Simulation summary

compound  symmetry  system  experiment  method  result
Cs2KTiF6  Fm-3m, cubic  -  a = 9.12 Å (cubic elpasolite)  PBEsol  length of lattice vector a 9.050 Å
ZrSn4Se10  P-3m1, trigonal  neutral Sn monovacancy (site 2 of 2), 45-site supercell, all Δμ = 0 relative to the elemental phases  -  rVV10  formation energy 3.64 eV
SrB2C2  I4/mcm  -  -  HSE06  elastic stiffness constant C33 159.4 GPa; elastic stiffness constant C44 59.79 GPa; ν_H 0.208; longitudinal sound velocity v_l (polycrystalline) 8.449 km/s; polycrystalline transverse sound velocity 5.130 km/s; θ_D from elastic constants 740.5 K
(1 0 0)-oriented AlGa2N3 surface  Cmc2_1, orthorhombic  d_slab = 4.7 Å  -  r2SCAN  EA 3.85 eV